Computed values

compound; space group; theory; result
Sr5Ga2P6; Pbam; r²SCAN+rVV10; "effective mass of holes in the c direction 0.26 m_e; hole mass along the b-axis 2.1 m_e"
C9H7FN2O; P212121, No. 19; r²SCAN+rVV10; "m*_h,a 1.3 m_e; hole mass along the b-axis 36 m_e"
C10H10ClN3O2S; P-1; r²SCAN+rVV10; "hole mass 10° off [111] 3.4 m_e; m_h at 29° to the (100) plane normal 4.1 m_e; hole mass 17° off [1−11] 13 m_e"
RbKSiSe2S; C2/m, No. 12; r²SCAN+rVV10; "hole mass along the b-axis 1.9 m_e; hole effective mass at 8° from the normal to the ab plane 3.1 m_e; valence-band hole effective mass at an angle of 8° to a 13 m_e"